{"compound": "6H-silicon carbide", "system": "initial symmetry P63mc", "method": "PBE", "energy difference ΔE with respect to the R3m phase [meV/atom]": -0.77}